CSi2 (Imm2) by GGA-PBEsol -> D(E) averaged from about 0.2 eV below to about 0.2 eV above E_F 0.133 states/eV per atom
GePb4Sn3 (P2) by PBEsol+SOC -> D(E) averaged from about 0.2 eV below to about 0.2 eV above E_F 0.143 states/eV per atom
Cr3Se4, 2D form, uniaxial strain ε_xx = +2%, x ∥ shortest lattice vector by GGA-PBEsol -> D(E) averaged from about 0.2 eV below to about 0.2 eV above E_F 0.452 states/eV per atom, spin polarisation in the vicinity of the Fermi level 95.94 %, largest single-site spin moment (m_max) 3.284 μ_B, strain-induced change in total energy 1.992 meV per atom, 2D uniaxial stress σ (positive in tension) 2.067 N/m
HfN2Zr (P-6m2) by GGA-PBE -> D(E) averaged from about 0.2 eV below to about 0.2 eV above E_F 0.260 states/eV per atom
CoCuPt (P3m1) by GGA-PBEsol -> D(E) averaged from about 0.2 eV below to about 0.2 eV above E_F 0.932 states/eV per atom, spin polarisation in the vicinity of the Fermi level -62.94 %, largest single-site spin moment (m_max) 1.743 μ_B
Ga2Pt (I4/mcm) by GGA-PBE -> D(E) averaged from about 0.2 eV below to about 0.2 eV above E_F 0.392 states/eV per atom
AsB2N (C2/m) by DFT-LDA (remark: doubtful: the cells may differ in a second way, such as a distortion that only some of them made, so their differences needn't come from the stated change) -> D(E) averaged from about 0.2 eV below to about 0.2 eV above E_F 0.143 states/eV per atom
α-Sn (Fd-3m), -1.5% biaxial strain in the (001) plane by DFT-LDA -> D(E) averaged from about 0.2 eV below to about 0.2 eV above E_F 0.050 states/eV per atom, strain-induced change in total energy 3.195 meV per atom, mean biaxial stress (tension positive) -1.043 GPa